Simulation summary

Ir1 Ru1 Sc2, (110) film, about 9 Å thick, with Co for the outermost Ir / r²SCAN (remark: doubtful) / E_vac − E_F: 3.8 eV
Hf1 N7 V3 Zr3 (R3m) / PET-OMAD-S (machine-learned potential) / bulk modulus K: 257 GPa